Compound  Symmetry  Case  Method  Remark  Result
monoclinic ordered In$_{0.75}$Ga$_{0.25}$Se  Cm  point defect $\mathrm{Pb_{In}}$ (site 3 of 3), substituted fraction x = 1/12  HSE06+D3(BJ)  doubtful: it includes the strain energy of another functional's geometry  energy of substitution 1.60 eV
yttrium nickel germanide Y$_{2}$NiGe  -  (010) surface slab, thickness ≈ 8 Å, indices referred to the ordered cell  optB88-vdW  -  DOS within ~0.2 eV of E$_{F}$ 0.525 states/eV per atom
(010)-oriented monoclinic beryllium mercury zinc sulfide Be$_{2}$HgZnS$_{4}$ surface  Cm  7.3 Å thick  HSEsol  -  calculated E$_{g}$ 3.30 eV
MgZn5STe2Se3  Pm  -  B1WC  -  calculated E$_{g}$ 1.96 eV
tetragonal ZrRh$_{5}$In$_{4}$ intermetallic  P4/mmm  -  PBEsol  -  mean atomic volume 16.5 Å^3/atom
Hf3Cu  P4/mmm  -  HSE06  -  DOS within ~0.4 eV of E$_{F}$ 0.695 states/eV per atom
monoclinic Mg$_{4}$PdBi intermetallic  C2/c  (001) slab, 7.9 Å thick  r2SCAN  -  DOS within ~0.2 eV of E$_{F}$ 0.368 states/eV per atom
K2CdSbH  P21/m  (010) surface, 4.8 Å film  PBEsol  -  calculated lowest direct band-gap energy E$_{dir}$ 1.697 eV